With r²SCAN, we obtain for ordered BaZn2Sn0.5Si1.5 in P-4m2, #115 a CIE L* of 76, a CIELAB a* (+ red, − green) of 0.00, a b* value of -5 and a CIELAB chroma of 5. With HSE, we obtain for Ca2AlTiO6 in C2/m, #12 a size of the largest magnetic moment inside any oxygen atomic sphere of 0.18 μB. With r²SCAN, we obtain for AgZrVO5 in C2/c, #15 a bulk modulus of elasticity of 35.0 GPa. Calculations on C9H10O4 in P1, #1 with r2SCAN+rVV10 yield an E(VB) − E(VB−1) of 0.97 eV. With r2SCAN+rVV10, we obtain for CsPuSnI6 in P312, #149 a Pu magnetic moment of 4.93 μB. With r²SCAN, we obtain for RhIrP6 in C2/m a K0 of 172 GPa. Calculations on ScFeCoSi2 in I-4m2 with r²SCAN yield a stiffness coefficient c11 of 297 GPa, a stiffness coefficient c12 of 111 GPa, a stiffness coefficient c13 of 106 GPa, a stiffness coefficient c33 of 287 GPa, a stiffness coefficient c44 of 92.8 GPa and a stiffness coefficient c66 of 123 GPa. Calculations on S in P3221, #154 with r2SCAN + spin-orbit coupling yield a hole-band spin splitting of 52 meV and a conduction band spin-splitting energy of 1 meV.